r2SCAN+rVV10 predicts that Ba6PdP (space group C2/m) has a layer spacing in the crystal of 6.95 Å and a shortest contact between layers of 4.79 Å.

r2SCAN+U gives Sc7V9O24 (10-1) (space group P1) (terminated by O over VO, from the bulk band edges) an ionization potential of 4.08 eV.

r2SCAN+U+rVV10 gives NaMnCl5 (space group C2/c) a volume of 22.9 Å³ per atom.

r2SCAN+U predicts that a random substitutional alloy of V0.5Pd0.5F3 (space group C2/c) has a mixing energy of -14.1 meV/atom, an interaction parameter of -0.225 eV per shared site, a density of 4.39 g/cm³ and a volume above Vegard's law of 1.1 %.

r2SCAN meta-GGA predicts that the N–W complex (N_O–W_In) in indium gallium zinc oxide (space group P2/m) (ordered arrangement of the alloy atoms) (remark: N_O–W_In(+5) is lower with its parts further apart; the host may rearrange around N_O–W_In(+5); N_O–W_In(+5) may not be converged) has a transition level above valence band (+5/+2) of -0.50 eV.

HSE06 hybrid DFT predicts that Cl on O's site in Bi2O2(SeO4) (space group Ccce) (site 8h at 0.25 0 0.01) has a transition level above valence band (+1/-1) of 2.39 eV and a transition level below conduction band (+1/-1) of 1.14 eV.

r2SCAN with HSE06 band edges predicts that C replacing O (C_O) in SnTaO3 (space group C2) (Wyckoff 4c, x = 0.14, y = 0.03, z = 0.33, in the chemical potential limit that most favors the defect) has a formation energy with Fermi level at valence band top (charge +2) of 3.69 eV, a formation energy with Fermi level at valence band top (charge +1) of 3.75 eV and a formation energy with Fermi level at valence band top (charge 0) of 3.81 eV.

HSE06 hybrid DFT gives the Nb–vacancy complex (Nb_W–V_S) in 2H-tungsten(IV) sulfide a net spin moment (charge -1) of 0 μB.

r2SCAN meta-GGA predicts that AlCr5Se8 (111) (space group F-43m) (terminated by a half-occupied layer of Cr over Al, from the bulk band edges) has an electron affinity of 4.53 eV.

r2SCAN+rVV10 predicts that OsBr2Cl6 (space group P21/c) has a sizes of spin moments (with spin-orbit coupling, Os) of 1.02 μB.

r2SCAN with HSE06 band edges predicts that a native O interstitial (O_i) in silver metagermanate (space group P212121) (chemical potentials set by the host's decomposition products) has a formation energy with Fermi level at valence band top (charge -1) of 2.18 eV and a formation energy with Fermi level at valence band top (charge -2) of 3.99 eV.

r2SCAN with HSE06 band edges predicts that Mg replacing Y (Mg_Y) in weberite-type Y3TaO7 (space group C2221) (Wyckoff 8c, x = 0.23, y = 0.27, z = 0.26, in the chemical potential limit that most favors the defect) (remark: further charges may be stable) has a formation energy with Fermi level in mid gap of 0.46 eV.

r2SCAN meta-GGA gives ZrTi2N (110) (space group Cmmm) (terminated by Zr over Ti and, on the other side, terminated by Ti over N) a mean surface energy of 2.38 J/m² and a mean tensile surface stress averaged over directions of 1.6 N/m.

r2SCAN with HSE06 band edges gives F on O's site in Sc4In2O9 (space group P-3c1) (site 6f at 0.31 0 0.25, in the growth that favours it most) a formation energy with Fermi level in mid gap of -0.12 eV.

r2SCAN meta-GGA predicts that a dilute Cu solute in WC-type MoN (space group P-6m2) (remark: it replaces Mo; with a chemical potential of 0.0 eV for the replaced atom) has a heat of solution from its element of 0.56 eV.

r2SCAN meta-GGA predicts that Y3CuSnS7 (11-20) (space group P63) (terminated by Y over Y and 2 S) has a surface energy of 0.78 J/m².

r2SCAN meta-GGA gives colusite Cu13Ge3MoS16 (100) (terminated by Cu4Ge (out of Cu7Ge) over 8 S, Cu6Ge2Mo, 8 S, Cu7Ge and 8 S) a work function of 4.67 eV.

r2SCAN meta-GGA predicts that GdZnSn2 (001) (space group P4/nmm) (terminated by Gd over Sn and, on the other side, terminated by 2 Sn over Gd) has a mean surface energy of 1.02 J/m² and a mean tensile surface stress averaged over directions of -0.4 N/m.

HSE06 hybrid DFT predicts that the (100) surface of SrCaZnAsP (space group Cmc21) (ending in SrCaZnAsP over SrCaZnAsP, from the bulk band edges) has an ionization potential of 4.09 eV.

r2SCAN with HSE06 band edges gives N on O's site in Mg4Sb2O9 (space group P-3c1) (site 6f at 0.29 0 0.25, in the growth that favours it most) a formation energy with Fermi level in mid gap of 3.90 eV.

HSE06 hybrid DFT gives SrAu2O4 (121) (space group I41/a) (terminated by O over O and Sr, from the bulk band edges) an ionization potential of 6.58 eV.

r2SCAN+rVV10 predicts that high-temperature germanium disulphide (001) (terminated by 3 S over 2 S) has a surface energy of 0.10 J/m².

r2SCAN meta-GGA gives La11Y5O24 (110) (space group C2) (terminated by LaO2 over Y2O2, LaO2 and LaO3 and, on the other side, terminated by La3O4 over LaO2) a mean surface energy of 0.96 J/m², an empty surface states below conduction bottom of 0.37 eV and a mean tensile surface stress averaged over directions of 0.4 N/m.

r2SCAN+rVV10 with HSE06 band edges gives S replacing Se (S_Se) in 2H ε-gallium monoselenide (Wyckoff position 2g (0, 0, 0.35), chemical potential limit giving the lowest defect formation energy) a formation energy with Fermi level at valence band top (charge 0) of 0.05 eV.